At the PBE level, BaCaDy$_{2}$Se$_{4}$S [Cmc2$_{1}$] shows an E$_{form}$ of -2.01 eV per atom.
According to PBE, Al$_{2}$HfO$_{5}$ [Cmcm] has an E$_{form}$ of -3.09 eV per atom.
At the r²SCAN level, Na$_{3}$Li [Cmmm] shows an E$_{form}$ of 0.03 eV per atom.
According to r²SCAN, SrSm$_{2}$Al$_{2}$O$_{7}$ [I4/mmm] has an E$_{form}$ of -3.54 eV per atom.
At the r2SCAN+U level, In$_{3}$MoBr$_{5}$ [C2/m] shows an E$_{form}$ of -0.70 eV per atom.
According to LDA, LiPb$_{2}$O$_{2}$Cl [Cm] has an E$_{form}$ of -1.52 eV per atom.
At the PBE level, Ca2AsBr [R-3m] shows an E$_{form}$ of -1.56 eV per atom.
At the r2SCAN+U+rVV10 level, VReCl6 [P31m] shows an E$_{form}$ of -1.14 eV per atom.
According to PBE, Cs$_{4}$ZrSe$_{4}$ [I-42m] has an E$_{form}$ of -1.29 eV per atom.
According to r2SCAN+rVV10, I2O5 [Fdd2] has an E$_{form}$ of -0.21 eV per atom. As measured, I2O5 (P21/c) has a formation enthalpy of -158.07 kJ/mol (298 K).
According to r²SCAN, LiPO$_{3}$ [Pbcn] has an E$_{form}$ of -2.46 eV per atom. In the lab, LiPO3 (monoclinic, P2/c) shows a formation enthalpy of -1254.8 kJ/mol, or -2.601 eV/atom (298 K).
At the r²SCAN level, Sc$_{4}$ZnGa [P4mm] shows an E$_{form}$ of -0.29 eV per atom.
According to r²SCAN, Li3Ta2S4Cl [R-3m] has an E$_{form}$ of -1.56 eV per atom.
According to r²SCAN, MnBO$_{3}$ [C2/c] has an E$_{form}$ of -2.32 eV per atom.
At the r²SCAN level, Na2LiBe2F7 [P-421m] shows an E$_{form}$ of -3.31 eV per atom.
At the r2SCAN+rVV10 level, RbZn$_{2}$GaAs$_{3}$ [P4$_{2}$/mmc] shows an E$_{form}$ of -0.42 eV per atom.
At the PBE level, La5Tl2PbN [I4/mcm] shows an E$_{form}$ of -0.69 eV per atom.
According to r²SCAN, Na$_{2}$MgF$_{4}$ [Fd-3m] has an E$_{form}$ of -3.27 eV per atom.
According to PBE, LaIr$_{2}$GaSn [P4/nmm] has an E$_{form}$ of -0.65 eV per atom.
According to r²SCAN, Zr$_{5}$Tl$_{3}$ [I4/mcm] has an E$_{form}$ of -0.19 eV per atom.
According to r²SCAN, Mn$_{2}$O$_{3}$ [Pmma] has an E$_{form}$ of -1.99 eV per atom. Experiment gives Mn2O3 (cubic, Ia-3) a formation enthalpy of -959 kJ/mol.
According to r2SCAN+rVV10, elpasolite Rb$_{2}$NaAlF$_{6}$ [Fm-3m] has an E$_{form}$ of -3.51 eV per atom.
According to r2SCAN+rVV10, Bi$_{2}$SnTe$_{4}$ [R-3m] has an E$_{form}$ of -0.28 eV per atom. In the lab, Bi2SnTe4 (R-3m) shows a formation enthalpy of -170.5 kJ/mol (298 K, EMF).
According to r2SCAN+U, K$_{4}$V$_{2}$O$_{7}$ [C2/m] has an E$_{form}$ of -2.33 eV per atom.